[SCAN] Li2AgBi (Pm-3m) (remark: doubtful: it includes the strain energy of another functional's geometry): E_f = -0.32 eV atom⁻¹
[PBEsol] ordered TiNiGe0.25Si0.75 (Pm): E_f = -0.87 eV atom⁻¹
[PET-OMAD-S (machine-learned potential)] Sn3Bi2 (Pn-3m): E_f = 0.23 eV atom⁻¹
[r2SCAN+rVV10] Ru2MoGe2Si4 (Cm) (remark: doubtful: it includes the strain energy of another functional's geometry): E_f = -0.26 eV atom⁻¹
[PBEsol] MnFePtCo (P4mm): E_f = -0.08 eV atom⁻¹
[PBEsol] LiAlSn2O6 (Pmm2) (remark: doubtful: it includes the strain energy of another functional's geometry): E_f = -1.85 eV atom⁻¹
[LDA] InBAsSb (R3m) (remark: doubtful: it includes the strain energy of another functional's geometry): E_f = 0.16 eV atom⁻¹
[r2SCAN] Ca4PSbO (Cmcm), ordered, space group Amm2, 78% unlike pairs (remark: doubtful: it includes the strain energy of another functional's geometry): E_f = -1.85 eV atom⁻¹
[r2SCAN] Al5P3Sb2 (R3m): E_f = -0.46 eV atom⁻¹
[PBE] ordered Sn0.25Ge0.25Si0.5O2 (Pm): E_f = -2.00 eV atom⁻¹
[PBE+U] Cs4K2Mn2O5 (C2/m): E_f = -1.50 eV atom⁻¹
[LAK] Ca2FeNbO6 (P4/mmm) (remark: doubtful: it includes the strain energy of another functional's geometry): E_f = -2.75 eV atom⁻¹